[r²SCAN+rVV10] TiHfBa2S6 (Cm, monoclinic): magnetic moment = 0.0 μB/atom
[PBE] Mn2SrKSb4 (P4mm, tetragonal): magnetic moment = 0.0 μB/atom
[an optimally tuned hybrid (PBE-based, from PBEsol's permittivity)] HoAgSe2 (P3m1), permittivity: PBEsol (remark: 4f levels left out): computed excess of the least direct gap over the band gap, by the optimally tuned hybrid = 0.08 eV, tuned share of exact exchange at short range = 36.3 %, spread of the Wannier function that it's tuned on = 2.58 Å²
[r²SCAN+rVV10] Pb2SbTe2 (R-3m, rhombohedral), non-spin-polarized: formation energy = -0.3 eV/atom
[HSE06] CaSrGe (Pnma, orthorhombic): computed least direct gap = 0.88 eV
[PBEsol+DMFT at 600 K with a fixed double counting, paramagnetic] D022 Ni3V (I4/mmm, tetragonal), double counting: fixed, kelvin: 600: paramagnet's gap by DMFT = 0.0 eV, mass enhancement by DMFT = 1.4, electronic heat capacity coefficient γ by DMFT, per formula unit = 7.3 mJ/(mol K²), paramagnet's largest lasting local moment along one axis by DMFT = 0.2 μB, largest instantaneous local moment along one axis by DMFT = 1.89 μB
[r²SCAN+U] chromium oxyhydroxide (Pmn2_1, orthorhombic): density = 4.51 g/cm³, energy above competing phases = -12 meV/atom [measured: CrO(OH) (bracewellite, Pnma): density 4.286 g/cm³ (calculated from X-ray cell)]
[DD-RSH-CAM] AlLiSiS4 (I-4, tetragonal): computed band gap = 5.4 eV
[r2SCAN] HgCs2F4 (I4/mmm, tetragonal): volume = 22 Å³/atom
[r2SCAN] L12 Al3Dy: volume = 19 Å³/atom
[PBE] Mo5Si2N8 (R3m, rhombohedral): magnetic moment = 0.0 μB/atom
[PET-MAD, by classical dynamics] NiTaAs (Pnma, orthorhombic), element: Ni, temperature: 1200, vacancies: 2 (remark: an upper limit): log10 of Ni's tracer diffusion coefficient (or its upper limit) at 1200 K with 2% of its sites empty, in dynamics under a universal potential = -8.30 cm²/s